| Compound | Space group | Case | Functional | Remark | Result |
|---|---|---|---|---|---|
| Ba3Mg4Zn2Sb6 | P31m, trigonal | -2.4% uniaxial strain along [11-20] | HSE06 | - | calculated smallest direct gap 1.221 eV; hole mass (harmonic mean over directions) 0.213 m_e; energy relative to the unstrained cell 3.742 meV/atom; uniaxial stress, positive in tension -1.561 GPa |
| Hf3B2N | P-3m1, trigonal | - | PET-OMat-S (machine-learned potential) | - | volume 13.2 Å³/atom |
| SnS2O8 | C2/m, monoclinic | - | DD-PBE0 | - | calculated smallest direct gap 6.706 eV; median energy of the optical transitions 15.44 eV |
| BaSr2O3 | C2/c, monoclinic | - | r²SCAN+D4 | doubtful | electron effective mass 0.51 m_e |